DFT results

* MgGa2SnO6 in R3, neutral Sn-on-Ga antisite (site 1 of 2), 40-atom cell: SCAN calculated largest energy gap near the Fermi level 2.980 eV, calculated ε(lowest unoccupied) − ε(highest occupied) 0.000 eV
* In4PSb3(11-20) surface in R3m, t_film = 9.0 Å: DFT-PBEsol ionisation energy 4.73 eV
* Ti6PtAu in Pm-3, neutral Au vacancy, 32-atom cell, from the pure elements: MS0 (remark: doubtful: it includes the strain energy of another functional's geometry) defect formation energy 4.84 eV
* Sn2GeSi in P21/m, (010) surface, 4.3 Å film, hydrogen-capped: DFT-HSE06 calculated E_g (direct) 2.629 eV, surface energy referenced to the bulk and molecular H2 0.303 J m⁻²
* U3O8 in Cmmm, (100) surface, 3.5 Å film: DFT-r2SCAN (remark: doubtful: the cell isn't fully relaxed) total magnetic moment per atom 0.18 Bohr magnetons per atom
* Hg2SeTe(110) surface in I-42d, t_film = 6.7 Å: DFT-r2SCAN CBM depth below vacuum 4.35 eV
* LaCu2GeSi in I4mm, Bi substituting for Si, 1 in 5: r2SCAN+SOC (remark: doubtful: it includes the strain energy of another functional's geometry) ΔE_sub 0.76 eV
* MgZrRh in P4/nmm: DFT-PBEsol D(E) averaged from about 0.4 eV below to about 0.4 eV above E_F 0.596 states/eV per atom
* Ge2SiC in Pm, neutral point defect Vac_Ge (site 2 of 6), 24-atom supercell: DFT (LDA) D(E) averaged from about 0.4 eV below to about 0.4 eV above E_F 0.155 states/eV per atom
* YCu4AlGa in I-4m2: MS2 (remark: doubtful: it includes the strain energy of another functional's geometry) energy of mixing ΔE_mix (reference states: YCu4Al2 and YCu4Ga2, both in space group I4/mmm) -3.614 meV per atom
* InGa2Al3P6 in P-4m2, neutral Ga interstitial, 24-atom cell: DFT-PBEsol (remark: doubtful: the cell isn't fully relaxed) calculated ε(lowest unoccupied) − ε(highest occupied) 0.000 eV
* Al4PAsSb2 in R3m, neutral Al vacancy (next to 1 P and 3 Sb), 32-atom cell: DFT-r2SCAN total spin moment per cell 0.987 μ_B, largest atomic spin magnetic moment 0.252 μ_B
* Al2O3(100) surface in Cmc21, t_film = 14.6 Å: DFT-PBEsol surface energy per unit area 1.73 J m⁻²; vs experimental value: Al2O3 (phase not stated): mean surface energy = 0.905 J/m² (face)
* WAs2 in C2/m: mBEEF D(E) averaged from about 0.4 eV below to about 0.4 eV above E_F 0.384 states/eV per atom
* InGa2P3 in P2, neutral P-on-In antisite, 24-atom cell: DFT (LDA) calculated ε(lowest unoccupied) − ε(highest occupied) 0.000 eV
* In5S7(110) surface in C2/m, t_film = 10.8 Å: r2SCAN+SOC work function Φ 5.49 eV
* ZrAg3S4 in P-43m: DFT-PBEsol D(E) averaged from about 0.4 eV below to about 0.4 eV above E_F 0.715 states/eV per atom
* InGa5P6 in Pmm2, point defect Cd_Ga (site 3 of 3), on 1 of 10 sublattice sites: DFT-PBEsol unit-cell parameter a 3.912 angstrom, lattice parameter b 11.82 angstrom, c-axis lattice parameter 5.508 angstrom, mean distance between the dopant and its 4 nearest neighbours 2.492 angstrom, change in average atomic volume 1.686 %
* CsNiC2N2Cl in I4/mmm, Cu substituting for Ni (next to 4 C), 1 in 4: PBEsol+SOC (remark: doubtful: the run may have ended in a false, metastable or unconverged electronic or spin state) total spin moment per cell 2.997 μ_B, largest atomic spin magnetic moment 1.408 μ_B, largest magnitude of the atomic orbital moment μ_L 0.117 μ_B
* Ca3Zn3Cd in Imm2: optB88-vdW volume 24.7 Å³/atom
* MgZn2N2(10-11) surface in P-3m1, t_film = 10.2 Å: PBEsol+D3 calculated band gap E_g 0.32 eV
* Zn3Se2Te in I-4m2, point defect As_Se, on 1 of 10 sublattice sites: MACE-MPA-0 (machine-learned potential) ΔE_sub 1.22 eV
* Bi2Sb4S2Te7 in P3m1, neutral Sb-on-S antisite (6-fold site), 45-atom cell, from the pure elements: r2SCAN+D3(BJ) defect formation energy 1.77 eV
* Cd4SeTe3 in Pc, point defect As_Te (site 2 of 3), on 1 of 12 sublattice sites: DFT-PBEsol ΔE_sub 1.35 eV